Calculated properties

Q: What does RPBE//rev-vdW-DF2 give for H2O/Rh(111) (methylcyclopentadienyl precoverage 1.9 nm⁻²) (1.57 nm² cell) (remark: the same calculation in rev-vdW-DF2 missed its lab check on clean surfaces)?
A: The energy of adsorption (negative = exothermic) is -0.11 eV.